{"formula": "gas-phase DEA reaction Si3H8 + e⁻ → SiH(SiH3)2⁻ + H", "xc": "B2GP-PLYP-D3(BJ)//ωB97X-D3(BJ)", "remark": "not checked against measurements", "thermodynamic energy threshold E_thr at 0 K [eV]": 1.53}
{"formula": "Si", "case": "pair made of interstitial oxygen and a carbon substitutional, ground-state structure at each charge state q", "xc": "HSE06", "relaxation volume of the defect with charge 0 [Å³]": -14.1, "min. slope of formation energy vs. (001) biaxial tensile strain across orientational variants of the defect, charge 0 [meV/%]": 95, "maximum dE_f/dε over defect orientations for biaxial tensile strain in the (001) plane, charge state 0 [meV/%]": 115, "rate of change of the formation energy with uniaxial-stress tensile strain along [110], q = 0, lowest value over orientations [meV/%]": -5, "highest slope of formation energy vs. tensile strain among defect orientations, uniaxial stress along [110], charge 0 [meV/%]": 104}
{"formula": "Ca2In", "sg": "Pnma", "case": "relaxed using the r2SCAN functional, b the shortest axis and c the longest", "xc": "r2SCAN", "(ρ₀λ)_a, constant mean free path [×10⁻¹⁶ Ω m²]": 35.8, "(ρ₀λ)_b, constant mean free path [×10⁻¹⁶ Ω m²]": 32.4, "resistivity–mean free path product for transport along c, constant-λ approximation [×10⁻¹⁶ Ω m²]": 64.2, "resistivity times electron mean free path (same λ for all states, from the directional mean of the conductivity) [×10⁻¹⁶ Ω m²]": 40.3}
{"formula": "Ga-doped 3C-SiC (F-43m) with 3.7% of the C sites substituted (1.8×10²¹ cm⁻³)", "case": "periodic neutral impurities, r2SCAN lattice of the undoped host, spin-orbit coupling neglected", "xc": "r2SCAN", "remark": "not checked against measurements; the valence band edge is ill-defined", "theoretical mean energy of the lowest majority-spin impurity band in the gap (above the valence band edge) [eV]": 0.39, "theoretical bottom of the lowest majority-spin impurity band in the gap (above the valence band edge) [eV]": -0.09, "theoretical top of the lowest majority-spin impurity band in the gap (above the valence band edge) [eV]": 1.44, "filling of the lowest majority-spin dopant-induced band inside the gap [%]": 100, "share on Ga of the lowest majority-spin impurity band in the gap [%]": 32, "share on Ga's neighbors of the lowest majority-spin impurity band in the gap [%]": 28}
{"formula": "N2O adsorbed on hydroxylated monoclinic ZrO2(-111), with 4.5 bridging OH per nm²", "case": "coverage 0.75 per nm², intact", "xc": "HSE06-D3//r2SCAN+rVV10", "remark": "not checked against measurements", "binding energy to the surface (negative if bound) [eV]": -0.45}
{"formula": "the gas-phase reaction Al(OMe)3 + NH3 → Al(NH2)(OMe)2 + MeOH", "xc": "transition-state theory on CCSD(T)//PBE0-D3(BJ)", "remark": "not checked against measurements; the saddle lies below the separated products; the reactants first form a complex; the barrier from the reactants' complex may be much higher", "log10 of the reaction frequency per molecule (s⁻¹) in 100 Pa of co-reactant at 200 °C": 3.6, "log10 of the reaction frequency per molecule (s⁻¹) in 100 Pa of co-reactant at 300 °C": 4.4, "log10 of the reaction frequency per molecule (s⁻¹) in 100 Pa of co-reactant at 400 °C": 4.8}
{"formula": "gaseous Ni(PH3)", "case": "name: (phosphine)nickel", "xc": "r2SCAN-D4//ωB97X-D3(BJ)", "remark": "not checked against measurements; the double hybrid and the other functionals disagree", "vertical ionization potential [eV]": 6.67, "vertical electron affinity EA_v [eV]": 0.45, "EA_adiab [eV]": 0.17}
{"formula": "ionizing electron collision with gas-phase CH2FCH=CH2 that yields the CH2FCCH2 cation, a neutral H atom and 2 free electrons", "case": "parent molecule: 3-fluoropropene", "xc": "r2SCAN-D4//ωB97X-D3(BJ)", "thermodynamic energy threshold E_thr at 0 K [eV]": 12.49}
{"formula": "CH2CC adsorbed on Si-terminated PtSi(011) (axes b < a < c)", "xc": "rev-vdW-DF2", "net Bader charge of the adsorbate [e]": -1.29, "ΔΦ_ads at an area of 1.58 nm² per adsorbate [eV]": -0.12, "highest harmonic vibrational frequency of the adsorbate [cm-1]": 2998}
{"formula": "CsCl-type CaHg", "sg": "Pm-3m", "xc": "RPBE + Boltzmann transport with electron-phonon scattering", "remark": "the same calculation in r2SCAN missed its lab check", "resistivity due to electron-phonon scattering at 295 K [μΩ·cm]": 12.1, "electron mean free path λ at 295 K, from the ρλ product and the phonon-limited resistivity [nm]": 9.26}
{"formula": "fluorinated (111) surface of cubic bixbyite In2O3 with 10.1 F atoms per nm²", "case": "surface In atom (bonded to 3 O and 3 F; 1.9 Å below the surface's top heavy atom; one of 3 alike)", "xc": "r2SCAN ΔSCF on r2SCAN+rVV10 geometries", "remark": "its lab check passed, but had no case like this; one of several forms of this termination; its calibration, in a metal, may not carry over", "In 3d5/2 CEBE (vs. vacuum, calibrated to one measured line) [eV]": 451.32}
{"formula": "gaseous CH3N(CH3)SiH2OSiH2OSiH2OH", "xc": "ωB97X-D3(BJ)", "μ_tot [D]": 2.79}
{"formula": "hydroxylated (001) surface of monoclinic HfO2 with 7.6 bridging OH groups per nm²", "case": "Hf atom (in C9H24HfN3; bonded to 3 N, and to 3 O of the surface) of the adsorbed product of the step O-H* + Hf(NEtMe)4 → O-Hf(NEtMe)3* + HNEtMe, θ = 0.95 nm⁻²", "xc": "PBEsol ΔSCF on r2SCAN+rVV10 geometries", "remark": "its lab check passed, but had no case like this; its calibration, in a metal, may not carry over; the product may have lower forms; less sure for a transition metal in a compound", "Hf 4f7/2 XPS peak position on a binding-energy scale zeroed at the adsorbate-free surface's vacuum level and calibrated with one measured line [eV]": 20.28}
{"formula": "an isolated pair of neutral O and Kr atoms", "case": "lowest electronic state found, head-on collision, by centre-of-mass energy", "xc": "scalar-relativistic LDA", "remark": "not checked against measurements", "turning-point distance for a collision energy of 1000 eV [Å]": 0.4191, "turning-point distance for a collision energy of 3000 eV [Å]": 0.2712}
{"formula": "4H-SiC", "sg": "P63mc", "case": "Mn on Si's site, on the quasi-cubic site of Si, net spin 3 μB at charge 0 and 4 μB at charge -1", "xc": "DD-r2SCAN", "remark": "such values missed their lab check", "vertical emission energy for radiative electron capture at charge state 0 [eV]": 1.46, "vertical electron photoionization energy of the defect in charge state -1 [eV]": 2.17, "Eem^vert (h⁺ capture, initial q = -1) [eV]": 1.33, "E_opt (vertical), hole photoionization to the valence band from charge 0 [eV]": 2.04}
{"formula": "GaAs:C (F-43m, N_C = 3.4×10²⁰ cm⁻³, 1.56% of As sites)", "case": "periodic neutral impurities, r2SCAN lattice of the undoped host, spin-orbit coupling neglected", "xc": "LAK on r2SCAN geometries", "remark": "not checked against measurements", "cell volume times rms matrix element of the dopant potential between valence states separated by 0.48 Å⁻¹ and lying 0.20 eV from the band edge [eV Å³]": 10}
{"formula": "Mo2N (fcc metal with ordered N in half of its octahedral holes)(001) / bcc W(110) junction", "case": "bottom layer named first, 3:8 surface-cell coincidence, residual strain ≤ 2.7%, close-packed rows at 8° to those of the preceding crystal", "xc": "r2SCAN", "remark": "an idealized interface", "net Bader charge per unit area of the lower Mo2N [e/nm²]": -0.8, "areal Bader charge density of the top W [e/nm²]": 0.8}
{"formula": "IrCl3* + H* → IrCl2* + HCl* on the Si-terminated IrSi(011) surface (b < a < c)", "xc": "harmonic transition-state theory on r2SCAN+rVV10//rev-vdW-DF2", "remark": "the same calculation in rev-vdW-DF2 missed its lab check on barriers; a bond is so stretched that an adsorbate may be little more than its pieces; a lower path, on which other bonds change too, may exist", "log10 of the forward rate constant in site⁻¹ s⁻¹ at 200 °C and unit coverages": 1.0, "log10 of the forward rate constant in site⁻¹ s⁻¹ at 300 °C and unit coverages": 3.2, "log10 of the forward rate constant in site⁻¹ s⁻¹ at 400 °C and unit coverages": 4.8}
{"formula": "gas-phase reaction MoO2Cl2 + HF → MoO2FCl + HCl", "xc": "transition-state theory on ωB97M(2)//PBE0-D3(BJ)", "remark": "not checked against measurements; the barrier from the reactants' complex may be much higher", "log10 of the reaction frequency per molecule (s⁻¹) in 100 Pa of co-reactant at 200 °C": -1.9, "log10 of the reaction frequency per molecule (s⁻¹) in 100 Pa of co-reactant at 300 °C": -1.1, "log10 of the reaction frequency per molecule (s⁻¹) in 100 Pa of co-reactant at 400 °C": -0.5}
{"formula": "amorphous In-Ga-Zn oxide (In:Ga:Zn = 1:3:2)", "case": "Ga atom (neighbours O at 1.84, 1.85 and 1.90 Å; H at 1.53 Å; nearest metal Ga at 2.83 Å; 1.53 Å from the defect) at an O vacancy holding one H (charge -1; as H on metal; the missing O was bonded to 3 Ga; nearest metals Ga at 1.6 Å, Ga at 1.8 Å, Ga at 2.1 Å, Ga at 3.4 Å and Ga at 3.6 Å)", "xc": "r2SCAN ΔSCF", "remark": "not checked against measurements; a learned potential made the glass; metals trap two of the electrons, and in HSE06 such forms are almost never as stable as charge +1; without the cell's charged background, about 0.2 eV higher per unit of positive charge", "Ga 2p core-level binding energy shift relative to the Ga average in the defect-free film [eV]": -0.46}
{"formula": "hexagonal La2O3", "case": "oxygen divacancy, charge -2, spin 1, on the O site with 6 La at a mean 2.73 Å and the O site with 4 La at a mean 2.39 Å, about Cs symmetry, nucleus: La with 5 O at 2.35 to 2.88 Å, 3.81 Å from the atom with the most spin, mean of 2 alike", "xc": "DD-PBE0 on HSE06 geometries", "remark": "hardly checked against measurements for such a metal; the orbital term is left out, and may be large; the isotropic part lacks core polarization", "¹³⁹La isotropic hyperfine coupling constant [MHz]": -4.69, "anisotropic ¹³⁹La hyperfine coupling constant b (A∥ = a + 2b) [MHz]": 8.40}
{"formula": "HCN* → CH* + N* on Ru(0001) precovered with 7.9 F/nm²", "case": "1.02 nm² of surface per periodic cell", "xc": "harmonic transition-state theory on optB88-vdW//rev-vdW-DF2", "remark": "the same calculation in rev-vdW-DF2 missed its lab check on clean surfaces' barriers; the layer rearranges into a higher form than its reference, and a lower one may exist; the barrier may be too low, as DFT didn't follow the whole path", "log10 k_fwd (s⁻¹) at 200 °C": 3.3, "log10 k_fwd (s⁻¹) at 300 °C": 4.9, "log10 k_fwd (s⁻¹) at 400 °C": 6.1, "log10 of the reverse reaction rate per site in s⁻¹ at unit coverages and 300 °C": -5.3}
{"formula": "NH2-covered SiO2(101) in the α-cristobalite phase with an areal density of 4.9 NH2/nm²", "case": "reaction N-H* + MoCl5 → N-MoCl4* + HCl, cell footprint 1.63 nm²", "xc": "r2SCAN+rVV10", "remark": "not checked against measurements; the adsorbed by-product has given its proton to another atom; the slab has a lower form; the surface is metastable, as it has a lower form", "reaction energy to the adsorbed products, relative to the separated reactants [eV]": -1.31, "energy cost of desorbing the volatile by-product [eV]": 0.89}
{"formula": "amorphous Al2O3 with 7.2 OH per nm²", "case": "Mo(CO)6 adsorbed on a full inhibitor layer of ethanol (bound by EtOH + OH* → C2H5O* + H2O; 5.4 per nm²), 1.11 nm² cell, gas at 10 Pa", "xc": "transition-state theory on r2SCAN+rVV10", "remark": "not checked against measurements; one patch of a glass that a learned potential made; the slab has a lower form; with estimated vibrations", "log10 θ_mol,eq (fractional, non-reactive) at 250 °C": -7.7}
{"formula": "bare Ir(111)", "case": "Si atom (in Cl3Si; bonded to 3 Cl, and to Ir of the surface) of reacted SiCl4 (split into Cl3Si (on Ir) and Cl (on Ir)), coverage 0.98 per nm²", "xc": "r2SCAN on r2SCAN+rVV10 geometries", "remark": "other products may be lower", "Bader effective charge of silicon in the ground state [e]": 2.46, "atoms-in-molecules (AIM) charge on Si with the core vacancy present and its charge counted [e]": 1.50, "Bader electrons gained by the adsorbate upon core-hole creation (overestimates the charge transfer)": 1.25}
{"formula": "the reaction H2O* + O* → 2 OH* on Mo(110) precovered with 10.7 O per nm²", "case": "1.12 nm² cell", "xc": "RPBE//rev-vdW-DF2", "remark": "the layer rearranges into a lower form than its reference; the layer has a lower arrangement that the search missed", "E_act vs. separately adsorbed reactants [eV]": 0.50}
{"formula": "amorphous In-Ga-Zn oxide (In:Ga:Zn = 3:1:1)", "case": "O atom (bonded to 3 In and 1 Zn; 3.36 Å from the defect) at an O vacancy holding two H (charge +2; as one H on metal and a hydroxyl; the missing O was bonded to 2 In and 2 Zn; nearest metals In at 2.0 Å, Zn at 2.2 Å, In at 2.4 Å, Zn at 2.7 Å and Zn at 3.1 Å)", "xc": "r2SCAN", "remark": "such values missed their lab check; a learned potential made the glass; the sign means little, as η is near 1", "¹⁷O NMR quadrupolar coupling parameter C_Q [MHz]": -2.15, "quadrupole asymmetry parameter η": 0.91}
{"formula": "gaseous IrMe(CO)4⁺", "case": "doublet, cation of: tetracarbonyl(methyl)iridium", "xc": "ωB97X-D3(BJ)", "shortest Ir–C bond length (central atom to ligand) [Å]": 1.982, "maximum centre-to-ligand Ir–C distance [Å]": 2.130, "smallest C–Ir–C bond angle [degrees]": 85, "widest angle at iridium between two Ir–C bonds [degrees]": 171}
{"formula": "amorphous InGaZnO4", "case": "In atom (bonded to 5 O at 2.09 to 2.31 Å), pristine, quenched model 8", "xc": "HSE06 on r2SCAN geometries", "remark": "such values missed their lab check, which had only other elements; a learned potential made the glass", "C_Q(¹¹⁵In) [MHz]": 459}
{"formula": "the reaction Ti(N(CH3)2)* → Ti* + N(CH3)2* on Si-terminated TiSi(210) (axes b < c < a)", "xc": "harmonic transition-state theory on RPBE//rev-vdW-DF2", "log10 k_fwd (s⁻¹) at 200 °C": 2.2, "log10 k_fwd (s⁻¹) at 300 °C": 4.1, "log10 k_fwd (s⁻¹) at 400 °C": 5.5, "log10 of the reverse reaction rate per site in s⁻¹ at unit coverages and 300 °C": 12.9}
{"formula": "gaseous TiH3", "case": "name: titanium trihydride", "xc": "CCSD(T)//ωB97X-D3(BJ)", "remark": "not checked against measurements", "vertical ionization potential [eV]": 8.70, "adiabatic IP (cation undergoes rearrangement) [eV]": 7.24, "vertical electron affinity EA_v [eV]": 0.82, "EA_adiab [eV]": 1.11, "VDE of the anion [eV]": 1.38}
{"formula": "gaseous Fe(CO)", "case": "name: carbonyliron", "xc": "binary-encounter-Bethe (BEB) theory on Hartree-Fock orbitals with an ωB97M-V threshold", "remark": "not checked against measurements; Hartree-Fock's electronic state may differ from DFT's; a ground state's spin is unsure", "σ_ion (total, electron impact, 8 eV) [Å²]": 0.305, "σ_ion (total, electron impact, 10 eV) [Å²]": 0.965, "σ_ion (total, electron impact, 12 eV) [Å²]": 1.52, "σ_ion (total, electron impact, 15 eV) [Å²]": 2.19, "σ_ion (total, electron impact, 20 eV) [Å²]": 3.31, "σ_ion (total, electron impact, 30 eV) [Å²]": 5.02}